Simulation summary

* Br2Cl4CsMnNa (I-4m2, #119): revTPSS total magnetic moment per atom 0.33 Bohr magnetons per atom